CCSD(T) with measured sublimation enthalpies gives the reaction Ru(CH2CHCHCH2)(CO)3(g) + 9/16 chd(g) → Ru(s) + 15/16 C6H6(g) + 13/16 CH2CHCHCH2(g) + 3/2 CO2(g) (chd: 1,3-cyclohexadiene) a reaction enthalpy ΔH at T = 298 K of -0.80 eV.